First-principles data

r2SCAN meta-GGA run on orthorhombic Ca₂Hf₃ZrC₄O₂ (Pmma, no. 51) finished: shear modulus = 141 GPa, E = 336 GPa
r2SCAN+rVV10 run on orthorhombic CdSnAsP (I2₁2₁2₁, no. 24) finished: shear modulus = 28 GPa, E = 73 GPa